An Al-for-Si substitution complexed with the H interstitial in sinoite (Si2N2O) (in its lowest form at each charge) was studied in DD-r2SCAN (remark: the supercell may bias an open shell's anisotropy; not checked against measurements), where its lowest principal value of the force dipole tensor at defect charge q = +1, Fermi level at the top of the valence band (positive when it dilates the crystal) equals 0.4 eV, its middle eigenvalue of the elastic dipole tensor, charge state +1, EF at the valence band maximum (positive for lattice expansion) equals 1.4 eV and its largest elastic dipole eigenvalue at charge +1, Fermi energy at the valence-band maximum (positive if the lattice expands) equals 4.1 eV. A Ga-for-Si substitution complexed with a Sc-for-Si substitution in 4H-SiC (in its lowest form at each charge) was studied in r2SCAN meta-GGA (remark: the pair may not be bound; not checked against measurements), where its lowest principal value of the force dipole tensor at defect charge q = -2, Fermi level at the top of the valence band (positive when it dilates the crystal) equals 18.6 eV, its middle eigenvalue of the elastic dipole tensor, charge state -2, EF at the valence band maximum (positive for lattice expansion) equals 20.4 eV and its largest elastic dipole eigenvalue at charge -2, Fermi energy at the valence-band maximum (positive if the lattice expands) equals 22.5 eV. A C-for-O substitution complexed with a N-for-O substitution in sapphire (Al2O3) (in its lowest form at each charge) was studied in r2SCAN meta-GGA (remark: the supercell may bias an open shell's anisotropy; not checked against measurements), where its minimum principal component of the elastic dipole tensor for q = 0 (positive = expansive) equals 0.2 eV, its middle principal value of the elastic dipole tensor Pij at q = 0 (positive = expands the crystal) equals 11.6 eV and its highest principal component of the elastic dipole tensor, P_max (charge state 0, positive for expansion of the host) equals 20.3 eV. A Hf-for-B substitution complexed with a vacancy on the B sublattice in c-BN (in the lowest form on its migration path) was studied in r2SCAN meta-GGA (remark: not checked against measurements), where its lowest principal value of the force dipole tensor at defect charge q = -2, Fermi level at the top of the valence band (positive when it dilates the crystal) equals 15.9 eV, its middle eigenvalue of the elastic dipole tensor, charge state -2, EF at the valence band maximum (positive for lattice expansion) equals 46.6 eV and its largest elastic dipole eigenvalue at charge -2, Fermi energy at the valence-band maximum (positive if the lattice expands) equals 58.5 eV. Within DD-r2SCAN, a F-for-O substitution complexed with a Mg-for-Sc substitution in bixbyite Sc2O3 (in its lowest form at each charge) (remark: the pair may not be bound; not checked against measurements) is found to have a lowest principal value of the force dipole tensor at defect charge q = -2, Fermi level at the top of the valence band (positive when it dilates the crystal) of 2.6 eV, a middle eigenvalue of the elastic dipole tensor, charge state -2, EF at the valence band maximum (positive for lattice expansion) of 5.9 eV and a largest elastic dipole eigenvalue at charge -2, Fermi energy at the valence-band maximum (positive if the lattice expands) of 6.6 eV. Within r2SCAN meta-GGA, a Mg-for-Zr substitution complexed with an Y-for-Zr substitution in monoclinic ZrO2 (in its lowest form at each charge) (remark: not checked against measurements) is found to have a lowest principal value of the force dipole tensor at defect charge q = -1, Fermi level at the top of the valence band (positive when it dilates the crystal) of -0.4 eV, a middle eigenvalue of the elastic dipole tensor, charge state -1, EF at the valence band maximum (positive for lattice expansion) of 5.5 eV and a largest elastic dipole eigenvalue at charge -1, Fermi energy at the valence-band maximum (positive if the lattice expands) of 16.4 eV. A Ta-for-Hf substitution complexed with an Y-for-Hf substitution in monoclinic HfO2 (in its lowest form at each charge) was studied in HSEsol (remark: not checked against measurements), where its minimum principal component of the elastic dipole tensor for q = 0 (positive = expansive) equals 1.7 eV, its middle principal value of the elastic dipole tensor Pij at q = 0 (positive = expands the crystal) equals 3.5 eV and its highest principal component of the elastic dipole tensor, P_max (charge state 0, positive for expansion of the host) equals 7.0 eV. A Zn-for-In substitution complexed with the F interstitial in c-In2O3 (in its lowest form at each charge) was studied in HSE06 hybrid DFT (remark: the pair may not be bound; not checked against measurements), where its lowest principal value of the force dipole tensor at defect charge q = -2, Fermi level at the top of the valence band (positive when it dilates the crystal) equals 2.2 eV, its middle eigenvalue of the elastic dipole tensor, charge state -2, EF at the valence band maximum (positive for lattice expansion) equals 5.6 eV and its largest elastic dipole eigenvalue at charge -2, Fermi energy at the valence-band maximum (positive if the lattice expands) equals 6.8 eV. An Y-for-Ca substitution complexed with a vacancy on the F sublattice in fluorite CaF2 (in its lowest form at each charge) was studied in r2SCAN meta-GGA (remark: the supercell may bias an open shell's anisotropy; not checked against measurements), where its lowest principal value of the force dipole tensor at defect charge q = +1, Fermi level at the top of the valence band (positive when it dilates the crystal) equals 0.2 eV, its middle eigenvalue of the elastic dipole tensor, charge state +1, EF at the valence band maximum (positive for lattice expansion) equals 0.5 eV and its largest elastic dipole eigenvalue at charge +1, Fermi energy at the valence-band maximum (positive if the lattice expands) equals 0.5 eV. A Mn-for-Ga substitution complexed with a vacancy on the N sublattice in GaN (in its lowest form at each charge) was studied in r2SCAN meta-GGA (remark: not checked against measurements), where its minimum principal component of the elastic dipole tensor for q = 0 (positive = expansive) equals -2.4 eV, its middle principal value of the elastic dipole tensor Pij at q = 0 (positive = expands the crystal) equals -1.6 eV and its highest principal component of the elastic dipole tensor, P_max (charge state 0, positive for expansion of the host) equals -0.8 eV. A tellurium–zinc divacancy in ZnTe (in its lowest form at each charge) was studied in DD-r2SCAN (remark: not checked against measurements), where its minimum principal component of the elastic dipole tensor for q = 0 (positive = expansive) equals -0.5 eV, its middle principal value of the elastic dipole tensor Pij at q = 0 (positive = expands the crystal) equals 1.9 eV and its highest principal component of the elastic dipole tensor, P_max (charge state 0, positive for expansion of the host) equals 1.9 eV. A C-for-As substitution complexed with a Se-for-As substitution in GaAs (in its lowest form at each charge) was studied in HSE06 hybrid DFT, where its minimum principal component of the elastic dipole tensor for q = 0 (positive = expansive) equals -11.8 eV, its middle principal value of the elastic dipole tensor Pij at q = 0 (positive = expands the crystal) equals -11.7 eV and its highest principal component of the elastic dipole tensor, P_max (charge state 0, positive for expansion of the host) equals -10.2 eV. Hf on Ga's site next to Mg on Ga's site in beta-Ga2O3 (space group C2/m) (in its lowest form at each charge) was studied in r2SCAN meta-GGA (remark: not checked against measurements), where its minimum principal component of the elastic dipole tensor for q = 0 (positive = expansive) equals 10.8 eV, its middle principal value of the elastic dipole tensor Pij at q = 0 (positive = expands the crystal) equals 12.1 eV and its highest principal component of the elastic dipole tensor, P_max (charge state 0, positive for expansion of the host) equals 12.3 eV. Zr on Al's site next to interstitial N in wurtzite AlN (space group P63mc) (in its lowest form at each charge) was studied in DD-r2SCAN (remark: not checked against measurements), where its lowest principal value of the force dipole tensor at defect charge q = -2, Fermi level at the top of the valence band (positive when it dilates the crystal) equals 4.6 eV, its middle eigenvalue of the elastic dipole tensor, charge state -2, EF at the valence band maximum (positive for lattice expansion) equals 32.3 eV and its largest elastic dipole eigenvalue at charge -2, Fermi energy at the valence-band maximum (positive if the lattice expands) equals 40.8 eV. An Al substitutional complexed with an Au substitutional in Si (in its lowest form at each charge) was studied in DD-r2SCAN, where its lowest principal value of the force dipole tensor at defect charge q = +1, Fermi level at the top of the valence band (positive when it dilates the crystal) equals -0.1 eV, its middle eigenvalue of the elastic dipole tensor, charge state +1, EF at the valence band maximum (positive for lattice expansion) equals 3.0 eV and its largest elastic dipole eigenvalue at charge +1, Fermi energy at the valence-band maximum (positive if the lattice expands) equals 10.8 eV. A Be substitutional complexed with the H interstitial in diamond (C) (in its lowest form at each charge) was studied in r2SCAN meta-GGA, where its minimum principal component of the elastic dipole tensor for q = 0 (positive = expansive) equals 9.1 eV, its middle principal value of the elastic dipole tensor Pij at q = 0 (positive = expands the crystal) equals 21.3 eV and its highest principal component of the elastic dipole tensor, P_max (charge state 0, positive for expansion of the host) equals 22.6 eV. Within HSE06 hybrid DFT, a Na-for-Zn substitution complexed with a S-for-O substitution in ZnO (in its lowest form at each charge) (remark: the pair may not be bound; not checked against measurements) is found to have a lowest principal value of the force dipole tensor at defect charge q = -1, Fermi level at the top of the valence band (positive when it dilates the crystal) of 12.6 eV, a middle eigenvalue of the elastic dipole tensor, charge state -1, EF at the valence band maximum (positive for lattice expansion) of 15.0 eV and a largest elastic dipole eigenvalue at charge -1, Fermi energy at the valence-band maximum (positive if the lattice expands) of 15.0 eV. Within HSE06 hybrid DFT, F on O's site next to F on O's site in wurtzite BeO (space group P63mc) (in its lowest form at each charge) (remark: the pair may not be bound; not checked against measurements) is found to have a lowest principal value of the force dipole tensor at defect charge q = +2, Fermi level at the top of the valence band (positive when it dilates the crystal) of 3.3 eV, a middle eigenvalue of the elastic dipole tensor, charge state +2, EF at the valence band maximum (positive for lattice expansion) of 3.7 eV and a largest elastic dipole eigenvalue at charge +2, Fermi energy at the valence-band maximum (positive if the lattice expands) of 15.9 eV. Within r2SCAN meta-GGA, vanadium (V, which isn't a vacancy) on Sn's site in rutile SnO2 (space group P42/mnm) (in its lowest form at each charge) (remark: the supercell may bias an open shell's anisotropy; not checked against measurements) is found to have a minimum principal component of the elastic dipole tensor for q = 0 (positive = expansive) of -10.1 eV, a middle principal value of the elastic dipole tensor Pij at q = 0 (positive = expands the crystal) of -9.0 eV and a highest principal component of the elastic dipole tensor, P_max (charge state 0, positive for expansion of the host) of -8.2 eV. Within RPBE, Ti on Ni's site next to a vacancy of Ni in Ni (space group Fm-3m) (in the lowest form on its migration path) (remark: this method missed its lab check) is found to have a P_min, lowest principal value of the elastic dipole tensor Pij (P > 0 for expansion) of -2.4 eV, an intermediate eigenvalue of the elastic dipole tensor (positive for lattice expansion) of -0.2 eV and a largest principal value of the elastic dipole tensor (positive for lattice expansion) of 0.7 eV. Within HSE06 hybrid DFT, a C-for-Si substitution complexed with a Mg-for-Si substitution in β-Si3N4 (in its lowest form at each charge) (remark: not checked against measurements) is found to have a minimum principal component of the elastic dipole tensor for q = 0 (positive = expansive) of -10.9 eV, a middle principal value of the elastic dipole tensor Pij at q = 0 (positive = expands the crystal) of -1.4 eV and a highest principal component of the elastic dipole tensor, P_max (charge state 0, positive for expansion of the host) of 20.8 eV. Within DD-r2SCAN, Al on Ge's site next to interstitial F in diamond-cubic Ge (space group Fd-3m) (in its lowest form at each charge) is found to have a lowest principal value of the force dipole tensor at defect charge q = -2, Fermi level at the top of the valence band (positive when it dilates the crystal) of 1.1 eV, a middle eigenvalue of the elastic dipole tensor, charge state -2, EF at the valence band maximum (positive for lattice expansion) of 7.1 eV and a largest elastic dipole eigenvalue at charge -2, Fermi energy at the valence-band maximum (positive if the lattice expands) of 7.1 eV. A Be-for-Ti substitution in TiN was studied in r2SCAN meta-GGA (remark: not checked against measurements), where its P_min, lowest principal value of the elastic dipole tensor Pij (P > 0 for expansion) equals -6.3 eV, its intermediate eigenvalue of the elastic dipole tensor (positive for lattice expansion) equals -6.3 eV and its largest principal value of the elastic dipole tensor (positive for lattice expansion) equals -2.4 eV. Within DFT (PBEsol), interstitial Ta in cubic Y2O3 (space group Ia-3) (in the lowest form on its migration path) (remark: the supercell may bias an open shell's anisotropy; not checked against measurements) is found to have a lowest principal value of the force dipole tensor at defect charge q = +2, Fermi level at the top of the valence band (positive when it dilates the crystal) of 10.7 eV, a middle eigenvalue of the elastic dipole tensor, charge state +2, EF at the valence band maximum (positive for lattice expansion) of 10.7 eV and a largest elastic dipole eigenvalue at charge +2, Fermi energy at the valence-band maximum (positive if the lattice expands) of 15.5 eV.